With LAK on r2SCAN geometries, we obtain for an O atom (bonded to 2 In and 2 Zn at 1.99 to 2.22 Å) in InGaZnO4 with an amorphous structure (defect-free, quenched sample 4) (remark: such values missed their lab check; a learned potential made the glass) a quadrupole coupling C_Q of ¹⁷O of 1.80 MHz.